Computed values

- orthorhombic MgLiN, (100) plane strained biaxially by -1.5%: PET-MAD-S 1.6 (machine-learned potential) E_strained − E_unstrained 3.420 meV/atom, mean in-plane stress σ∥ (positive = tensile) -3.701 GPa
- monoclinic Pb4GeSn3 (P2), under uniaxial strain of -2% in the [001] direction: LDA density of electronic states g(E) within roughly 0.2 eV on either side of the Fermi level 0.121 states/eV per atom, E_strained − E_unstrained 1.513 meV/atom, uniaxial stress (+ tensile, − compressive) -0.739 GPa
- tetragonal BiBa4Sb (I4mm), under biaxial strain of -3% in the (001) plane, other dimensions fixed: PBEsol (remark: doubtful) density of electronic states g(E) within roughly 0.2 eV on either side of the Fermi level 0.710 states/eV per atom
- orthorhombic Ta2LiKO6 (Cmmm): LDA calculated band-gap energy 2.1 eV
- cubic WSi2 (Fm-3m): PBE (remark: doubtful) DOS at the Fermi level 0.725 states/eV per atom
- GaInTe2, two-dimensional crystal: PBEsol+D3(BJ) (remark: doubtful) ionization potential 5.2 eV
- trigonal AlInCu2O4 (P-3m1): RPBE V/N 13 Å³/atom
- rhombohedral KO3Br (R3m), under biaxial strain of -3% in the (0001) plane, other dimensions fixed: PBE calculated direct gap Eg,dir 3.711 eV
- tetragonal CuGd2S4 (I4/mmm): PBEsol V/N 20 Å³/atom
- CoV2S2Se2 (Cm), +0.5% biaxial strain in the (001) plane: WC density of electronic states g(E) within roughly 0.2 eV on either side of the Fermi level 0.668 states/eV per atom
- Cu2AlGaO4 (P-3m1): PBEsol εs 10
- orthorhombic PtCo3Fe2 (Cmmm): MACE-MPA-0 (machine-learned potential) formation energy from the elements 0.0 eV atom⁻¹
- monoclinic SnTi2Pb3O9 (Cm), under uniaxial strain of -3% in the [001] direction: MACE-MPA-0 (machine-learned potential) E_strained − E_unstrained 3.546 meV/atom, uniaxial stress (+ tensile, − compressive) -2.669 GPa
- trigonal Al5GaP6 (P3m1), fixed GaAl5As6 cell: PBE mean nearest-neighbour distance 2.481 angstrom, average distance from the P site to its 4 nearest neighbors 2.483 angstrom
- B2 RuTi, at a pressure of 4 GPa: PBE density of electronic states g(E) within roughly 0.2 eV on either side of the Fermi level 0.267 states/eV per atom, mean magnitude of the group velocity on the Fermi surface 6.704 10⁵ m/s
- SiGe (P63/mmc): PET-OMat-S (machine-learned potential) (remark: doubtful: it relaxed to a cell whose proportions differ from the given one's by over 8%) V/N 18 Å³/atom